Simulation summary

amorphous HfO2 with 6.7 OH per nm², carrying the product of O-H* + Ru(C6H6)(chd) → O-Ru(C6H6)(chd·H)*, reaction Ru(C6H6)(chd·H)* + H2 → RuH(C6H6)(chd·H)* + H* (with that H on an atom that held the fragment), 1.19 nm² cell by optB88-vdW//r2SCAN+rVV10 (remark: not checked against measurements; a barrierless path may exist; a lower path may exist; one patch of a glass that a learned potential made) → activation barrier (from the adsorbed state) 1.89 eV, transition-state energy (relative to the separated reactants) 1.73 eV
clean Co(0001) surface, dicarbonyl(cyclopentadienyl)cobalt adsorbed on a full inhibitor layer of acetylacetone (enol) (bound by Hacac → C5H7O2* + ½ H2; 2.7 per nm²), less one molecule per cell,, 1.47 nm² supercell by rev-vdW-DF2//r2SCAN+rVV10 (remark: not checked against measurements) → molecular adsorption energy (negative if bound) -2.11 eV
clean Ru(0001) surface, reaction [C6H9]* + RuO4 → [C6H9]O2RuO2* at a full inhibitor layer of 1-hexyne (bound by BuCCH → C6H9* + ½ H2; 6.3 per nm²), less one molecule per cell,, at a gas pressure of 10 Pa, in a 1.57 nm² simulation cell by transition-state theory on r2SCAN+rVV10 (remark: not checked against measurements; from a constrained structure, not a true saddle; the rate leaves out the wait in a deeper state, so may be far too fast; the top may be a constrained point on the way into the layer; with estimated vibrations) → log10 of the reverse rate constant in s⁻¹ (250 °C) -4.8, log10 of the reaction probability per collision (250 °C) 0.0
bare (100) face of TiN, reaction TiBr4 → TiBr3* + Br* at a full inhibitor layer of aniline (bound by aniline → C6H6N* + ½ H2; 4.5 per nm²), less one molecule per cell,, 1.78 nm² supercell by r2SCAN+rVV10 (remark: not checked against measurements) → reaction energy (from the separated reactants to the adsorbed products) -1.07 eV
amorphous SiO2 with 4.1 OH per nm², reaction O-H* + LaCp3 → O-La(C5H5)2* + CpH (LaCp3 = tris(cyclopentadienyl)lanthanum) at a full inhibitor layer of (dimethylamino)trimethylsilane (bound by SiMe3(NMe2) + H* → SiC3H9* + C2H7N; 2.8 per nm²), less one molecule per cell,, 1.45 nm² cell, gas at 10 Pa by transition-state theory on r2SCAN+rVV10 (remark: not checked against measurements; one patch of a glass that a learned potential made; the slab has a lower form; with estimated vibrations) → Arrhenius activation energy of the reaction from the adsorbed state (250 °C) 0.62 eV, log10 of the prefactor of the reaction from the adsorbed state in s⁻¹ (250 °C) 11.5, log10 of the rate constant of the reaction from the adsorbed state in s⁻¹ (250 °C) 5.5, log10 of the reverse rate constant in s⁻¹ (250 °C) 8.6, log10 of the reaction probability per collision (250 °C) -3.4
native cobalt oxide, modelled as wurtzite CoO(0001) with 5.7 bridging OH/nm², reaction O-H* + HfCl4 → O-HfCl3* + HCl at a full inhibitor layer of 3-hexyne (bound by hexyne + H* → C6H11*; 2.8 per nm²), at a gas pressure of 10 Pa, in a 1.40 nm² simulation cell by transition-state theory on r2SCAN+rVV10 (remark: not checked against measurements; from a constrained structure, not a true saddle; the separated products may be too high; the true top may be higher; with estimated vibrations) → log10 of the net rate per site in s⁻¹, ignoring competing reactions (150 °C) -5.2, log10 of the net rate per site in s⁻¹, ignoring competing reactions (250 °C) -4.4, log10 of the net rate per site in s⁻¹, ignoring competing reactions (350 °C) -3.8
bare W(110), reaction [C4H9S]* + ZrCl4 → Cl* + [C4H9S]ZrCl3* at a full inhibitor layer of butanethiol (bound by BuSH → C4H9S* + ½ H2; 6.1 per nm²), less one molecule per cell,, 1.48 nm² cell by optB88-vdW//r2SCAN+rVV10 (remark: not checked against measurements; the reference layer relaxed to a lower form; the top may be a constrained point on the way into the layer) → transition-state energy (relative to the separated reactants) 0.34 eV
clean Cu(111) surface, reaction C3H7O* → C3H6O + H* at a full inhibitor layer of isopropanol (bound by iPrOH → C3H7O* + ½ H2; 3.4 per nm²), 1.48 nm² supercell by transition-state theory on r2SCAN+rVV10 (remark: this method missed its lab check on layers' densities and losses) → log10 of the rate constant of desorption of the gaseous product in s⁻¹ (250 °C) 11.3
amorphous WO3 with 4.1 OH per nm² (a model of tungsten's native oxide), carrying the product of O-H* + Ru(C6H6)(chd) → O-Ru(C6H6)(chd·H)*, reaction Ru(C6H6)(chd·H)* + H2 → RuH(C6H6)* + chd·H2, 1.46 nm² cell by optB88-vdW//r2SCAN+rVV10 (remark: not checked against measurements; one patch of a glass that a learned potential made; other bonds change too; the gaseous product is hardly bound there) → reaction energy (from the separated reactants to the adsorbed products) 0.34 eV
OH/H-terminated Si(100)-(2×1) (one of each per dimer, all OH on the same side of the dimer row), reaction O-H* + MoCl5 → O-MoCl4* + HCl at a full inhibitor layer of (dimethylamino)trimethylsilane (bound by SiMe3(NMe2) + H* → SiC3H9* + C2H7N; 3.4 per nm²), less one molecule per cell,, 1.18 nm² supercell by rev-vdW-DF2//r2SCAN+rVV10 (remark: not checked against measurements) → reaction energy (from the separated reactants to the adsorbed products) -0.84 eV, reaction energy (from the separated reactants to the separated products) -0.56 eV
amorphous Si3N4 with 4.3 NH2 and 4.3 NH per nm², reaction CCTBA → Co2(CO)5(C6H10)* + CO (CCTBA = dicobalt hexacarbonyl tert-butylacetylene), 1.16 nm² cell by rev-vdW-DF2//r2SCAN+rVV10 (remark: r2SCAN+rVV10 missed its lab check on barriers; a lower, reacted state exists; its edge-sharing tetrahedra may be unusually reactive; one patch of a glass that a learned potential made; the adsorbed and transition states count from slightly different forms of the surface; the reference surface relaxed to a lower form; the slab has a lower form) → activation barrier (from the adsorbed state) 1.37 eV
clean Pt(111) surface, tetrakis(dimethylamido)hafnium adsorbed on a full inhibitor layer of acetic acid (bound by AcOH → C2H3O2* + ½ H2; 7.2 per nm²), 1.67 nm² supercell by r2SCAN+rVV10 → shortest distance from the molecule's H to an inhibitor's H 2.20 Å, height of the precursor's Hf above the undisturbed layer's top heavy atom 4.1 Å, net Bader charge of the adsorbed molecule 0.01 e
fully H-terminated Si$_{0.5}$Ge$_{0.5}$(100)-(2×1), every dimer atom bearing one H, relative to amorphous SiO$_2$ carrying 4.1 OH per nm², initial uptake of tetrakis(ethylmethylamido)hafnium with no inhibitor, precursor gas at 10 Pa by transition-state theory on optB88-vdW//r2SCAN+rVV10 (no better than guessing on published processes) (remark: r2SCAN+rVV10 missed its lab check on sticking probabilities; first steps on ideal surfaces, not a film's selectivity; one patch of a glass that a learned potential made; the slab has a lower form; this approach missed its lab check on selectivity; uptake on SiO2 may be too high) → log10 of the uptake rate on H-terminated SiGe over that on SiO2 (150 °C) 0.0, log10 of the uptake rate on H-terminated SiGe over that on SiO2 (250 °C) -0.2, log10 of the uptake rate on H-terminated SiGe over that on SiO2 (350 °C) -0.8
rutile SnO$_2$(110) bearing 4.7 on-top (terminal) OH and 4.7 bridging OH per square nanometre, reaction O-H* + MoF6 → O-MoF5* + HF, 1.29 nm² supercell by optB88-vdW//r2SCAN+rVV10 (remark: not checked against measurements; other bonds change too; sensitive to the slab's thickness) → reaction energy (from the separated reactants to the adsorbed products) -0.96 eV, reaction energy (from the separated reactants to the separated products) -0.31 eV, desorption energy of the gaseous product 0.64 eV
clean Mo(110) surface, MoO2Cl2 adsorbed on a full inhibitor layer of iodoethane (bound by EtI → C2H5* + I*; 2.6 per nm²), 1.54 nm² supercell by transition-state theory on optB88-vdW//r2SCAN+rVV10 (remark: not checked against measurements; the inhibitors move aside, over an unknown barrier; with estimated vibrations) → Arrhenius activation energy of molecular desorption (400 °C) 2.43 eV, log10 of the rate constant of molecular desorption in s⁻¹ (250 °C) -5.3, log10 of the rate constant of molecular desorption in s⁻¹ (400 °C) 0.0, log10 of the rate constant of molecular desorption in s⁻¹ (550 °C) 3.3
amorphous Ta$_2$O$_5$ surface with 4.7 OH groups per nm² after bis(tert-butylimido)bis(dimethylamido)molybdenum reacts with O-H* to form O-Mo(NtBu)2(NMe2)* and release dimethylamine, reaction Mo(NtBu)2(NMe2)* + H2 → MoH(NtBu)2* + HNMe2, at a gas pressure of 10 Pa, in a 1.27 nm² simulation cell by transition-state theory on ωB97M-V//r2SCAN+rVV10 (remark: not checked against measurements; one patch of a glass that a learned potential made; the reference surface relaxed to a lower form; the slab has a lower form) → log10 of the net rate per site in s⁻¹, ignoring competing reactions (150 °C) -12.0, log10 of the net rate per site in s⁻¹, ignoring competing reactions (250 °C) -9.2, log10 of the net rate per site in s⁻¹, ignoring competing reactions (350 °C) -7.4, log10 of the net rate per site in s⁻¹, ignoring competing reactions (450 °C) -6.0
pristine tetragonal W$_2$N(001) adopting the β-Mo$_2$N structure, HfCl4 adsorbed, 1.46 nm² supercell by r2SCAN+rVV10 (remark: not checked against measurements; the slab has a lower form) → molecular adsorption energy (negative if bound) -4.76 eV
disordered RuO2 layer on Ru(0001), with 3.8 OH per nm² (a model of ruthenium's native oxide), reaction Ru(chd)(CO)3 → Ru(chd)(CO)2* + CO* (Ru(chd)(CO)3 = tricarbonyl(1,3-cyclohexadiene)ruthenium), 1.57 nm² cell, gas at 10 Pa by transition-state theory on r2SCAN+rVV10 (remark: this method missed its lab check on sticking probabilities; a lower, reacted state exists; one patch of a glass that a learned potential made; the product can fall back, so it assumes a further step that takes 1 s; with estimated vibrations) → log10 of the net rate per site in s⁻¹, ignoring competing reactions (150 °C) -5.6, log10 of the net rate per site in s⁻¹, ignoring competing reactions (250 °C) -7.5, log10 of the net rate per site in s⁻¹, ignoring competing reactions (350 °C) -8.9, log10 of the net rate per site in s⁻¹, ignoring competing reactions (450 °C) -9.8
adsorbate-free (010) face of NiSi (Miller indices referred to the Pnma cell with b shortest), reaction Ru(EtCp)2 → Ru(EtCp)* + EtCp* (Ru(EtCp)2 = bis(ethylcyclopentadienyl)ruthenium) at a full inhibitor layer of aniline (bound by aniline → C6H6N* + H*; 2.7 per nm²), less one molecule per cell,, at a gas pressure of 10 Pa, in a 1.13 nm² simulation cell by transition-state theory on rev-vdW-DF2//r2SCAN+rVV10 (remark: not checked against measurements; crowded by its periodic images; from a constrained structure, not a true saddle; the slab has a lower form; with estimated vibrations) → Arrhenius activation energy of the reaction from the adsorbed state (250 °C) 1.34 eV, log10 of the rate constant of the reaction from the adsorbed state in s⁻¹ (250 °C) 0.2
amorphous MoO3 with 4.1 OH per nm² (a model of molybdenum's native oxide), carrying the product of Ru(chd)(CO)3 → Ru(chd)(CO)2* + CO, reaction Ru(chd)(CO)2* + H2 → RuH(chd)(CO)2* + H* (with that H on an atom that held the fragment), at a gas pressure of 10 Pa, in a 1.46 nm² simulation cell by transition-state theory on optB88-vdW//r2SCAN+rVV10 (remark: not checked against measurements; a spin crossing wasn't calculated; one patch of a glass that a learned potential made; the precursor's own reaction is doubtful) → Arrhenius activation energy of the reaction from the adsorbed state (250 °C) 0.87 eV, log10 of the rate constant of the reaction from the adsorbed state in s⁻¹ (250 °C) 3.4, log10 of the reverse rate constant in s⁻¹ (250 °C) 2.0, log10 of the forward rate per site in s⁻¹, ignoring the reverse reaction (250 °C) -5.2